Calculated properties

Crystal & Space group & Case & Theory & Remark & Result \\
\hline
triclinic H2InBr5 & No. 1 & - & rev-vdW-DF2 & - & theoretical smallest direct gap 2.634 eV \\
Sr2SeI2 & P-3m1 & - & r2SCAN+D3(BJ) & - & volume 38.8 Å³/atom \\
orthorhombic PbCd2Te3 & No. 44 & - & MACE-MPA-0 (machine-learned potential) & without LO-TO splitting & highest Γ-point phonon frequency 123 1/cm \\
rhombohedral KYSe2 & No. 160 & - & DFT-PBEsol & - & orientationally averaged refractive index in the long-wavelength limit 2.376; optical birefringence (extraordinary minus ordinary) -0.339 \\
orthorhombic Ti2VSi3 & No. 38 & - & DFT (r2SCAN) & - & heat of formation -0.49 eV/atom \\
LaNi2P2 & I4/mmm & - & WC & - & density of states within about 0.4 eV of the Fermi energy 0.435 states/eV per atom \\
hexagonal Cr2AlB & No. 194 & uniaxially strained by -1.6% along [11-20] & SevenNet-0 (machine-learned potential) & without LO-TO splitting & highest Γ-point phonon frequency 883 1/cm \\
LT-TiPtGe & - & - & DFT (r2SCAN) & - & lowest zone-center optical phonon frequency (negative if imaginary) 197.4 1/cm; average κ_L at 300 K 26.96 W/(m·K); mean κ_lat of the monoisotopic crystal at T = 300 K 27.85 W/(m·K) \\
hexagonal Cd2PbS3 & No. 186 & - & DFT (r2SCAN) & doubtful: two programs disagree under PBEsol & conduction-band effective mass 0.61 m_e \\
hexagonal LaRh3Ga2 & No. 191 & - & mBEEF & doubtful & density of states within about 0.2 eV of the Fermi energy 0.574 states/eV per atom \\
orthorhombic InAlAsBi & No. 59 & - & DFT-PBEsol & doubtful: the cells may differ in a second way, such as a distortion that only some of them made, so their differences needn't come from the stated change & density of states within about 0.2 eV of the Fermi energy 0.343 states/eV per atom \\
hexagonal ZrCuSn & No. 187 & - & SevenNet-0 (machine-learned potential) & - & C44 37.55 GPa; maximum zone-centre vibrational frequency of the computational cell 202.9 1/cm; Poisson's ratio (Voigt–Reuss–Hill average) 0.396; polycrystalline longitudinal sound velocity 4.347 km s⁻¹; transverse sound velocity v_t of the polycrystalline aggregate 1.801 km s⁻¹; θ_D^el 225.6 K \\
orthorhombic K2AuBr2Cl2 & No. 65 & biaxial ε_∥ = -1.5%, (001) plane & DFT (r2SCAN) & - & unit cell dimension a 9.710 Å; b 10.62 Å; cell parameter along the c axis 4.202 Å; density 3.877 g/cm3; mean nearest-neighbour distance 2.696 Å; shortest bond length from K to its first coordination sphere 3.219 Å \\
rhombohedral Mg2SeTe & No. 166 & +1% strain along [1-100], no Poisson relaxation & DFT (r2SCAN) & - & energy relative to the unstrained structure 0.763 meV per atom; uniaxial tensile stress (negative in compression) 1.064 GPa \\
rhombohedral CdSnBr6 & No. 148 & - & SevenNet-l3i5 (machine-learned potential) & - & B_0 18 GPa \\
CuAuSn & I4/mmm & - & optB88-vdW & - & volume 19.1 Å³/atom \\